First-principles data

CuAg₂C₃N₃S₃ (Cm, #8) by DFT (PBEsol) → bulk modulus B_0 39 GPa